First-principles data

Within r2SCAN+rVV10, AlEt3 adsorbed on a free monolayer of MoS2 (coverage 0.72 per nm², intact) is found to have a shortest non-bonded adsorbate Al to surface S distance of 2.97 angstrom.